Computed values

[r²SCAN+U] cubic Fe2GeO4 (iron(II) orthogermanate) in Fd-3m: r2SCAN+U full-QHA orientation-averaged linear expansion coefficient αL(300 K) = 6.7 10⁻⁶/K, fraction of the positive contribution to thermal expansion canceled by modes with negative Grüneisen parameters at 300 K (r2SCAN+U) = 1 %
[r²SCAN+U] Ni2GeO4 in Fd-3m: r2SCAN+U full-QHA orientation-averaged linear expansion coefficient αL(300 K) = 6.1 10⁻⁶/K, fraction of the positive contribution to thermal expansion canceled by modes with negative Grüneisen parameters at 300 K (r2SCAN+U) = 0.00 %